Crystal	System	Method	Remark	Zinc-67 hyperfine interaction along the principal axis of weakest coupling [MHz]	Zinc-67 hyperfine interaction along the principal axis of intermediate coupling strength [MHz]	⁶⁷Zn HFC tensor eigenvalue of greatest magnitude [MHz]
wurtzite GaN	substitutional zinc on the gallium site paired with substitutional beryllium on the gallium site (Zn(Ga)–Be(Ga)), charge -1, spin 1/2, about C1 symmetry, nucleus: Zn with 4 N at 1.97 to 2.30 Å, part of the defect, 2.3 Å from the atom with the most spin	hybrid DFT (HSE06)	the isotropic part lacks core polarization	-30.9	-51.2	-51.7
wurtzite ZnO	substitutional osmium on the zinc site (Os(Zn)), charge +1, spin 3/2, about Cs symmetry, nucleus: Zn with 4 O at 1.95 Å, 3.47 Å from the atom with the most spin, mean of 2 alike	hybrid DFT (HSE06)	the ground state is unsure; the isotropic part lacks core polarization	5.09	5.32	6.68